Simulation summary

Task: estimate the HSE06@PBE result for NaLuSe<sub>2</sub> [R-3m] (keeping the NaLuS<sub>2</sub> lattice).
Answer: calculated direct band gap 3.708 eV

Task: estimate the LDA result for MoO2Br2 [Cc] (+4.5% shear strain between [001] and [010]).
Answer: calculated direct band gap 0.473 eV

Q: What does revTPSS give for GaNbC2 [P63mc]?
A: The calculated direct band gap is 0.969 eV.

Task: estimate the mBJ result for Sn3GeO8 [Pmmm] (+1.5% shear strain between [001] and [010]).
Answer: calculated direct band gap 2.045 eV

Q: What does PBEsol0 give for ordered Ga<sub>0.5</sub>Al<sub>0.5</sub>Sb [P3m1]?
A: The calculated direct band gap is 1.263 eV.

Task: estimate the PBEsol result for ordered W<sub>0.5</sub>Mo<sub>0.5</sub>O<sub>2</sub> [Cm] (external pressure of 2 GPa).
Answer: calculated direct band gap 1.323 eV

Task: estimate the GW (G₀W₀@PBE) result for GaAlPAs [Pmm2] (under uniaxial strain of -1.6% in the [010] direction).
Answer: calculated direct band gap 1.918 eV

Task: estimate the PBE0@PBE result for SnMgO2 [P4mm] (at 6 GPa).
Answer: calculated direct band gap 3.367 eV

Task: estimate the PBEsol result for KLaZr2O6 [I-42m] (+0.8% biaxial strain in the (001) plane).
Answer: calculated direct band gap 3.398 eV

Q: What does PBE0 give for Cs<sub>2</sub>PbSnBr<sub>6</sub> [P4/mmm]?
A: The calculated direct band gap is 2.473 eV.

When unstrained ZnSe (F-43m) is measured, the band gap is 2.58 eV (298 K, direct).
Q: What does GW (G₀W₀@PBE) give for zinc-blende ZnSe [F-43m] ((110)-plane biaxial strain: -0.75%)?
A: The calculated direct band gap is 2.377 eV.

Task: estimate the PBE0@PBE result for AuLi<sub>7</sub>O<sub>4</sub> [R-3m] (external pressure of 16 GPa).
Answer: calculated direct band gap 5.553 eV

Q: What does HSE06@PBE give for HfPtS<sub>2</sub>Se<sub>2</sub> [Pm] (+4.5% shear deformation between [010] and [100])?
A: The calculated direct band gap is 1.345 eV.

In experiments on SiC (3C, F-43m) at ambient pressure, the smallest direct gap is 6.0 eV (298 K).
Q: What does HSE06@PBE give for 4H-SiC [P6<sub>3</sub>mc] (external pressure of 5 GPa)?
A: The calculated direct band gap is 4.431 eV.

Q: What does PBE give for AlBN2 [Cm]?
A: The calculated direct band gap is 3.512 eV.

Q: What does HSE06 give for WMoSe3Te [P3m1]?
A: The calculated direct band gap is 1.216 eV.